Simulation summary

PBEsol run on Ti4N4Cl3Br, 2D form (remark: doubtful) finished: EA = 5.94 eV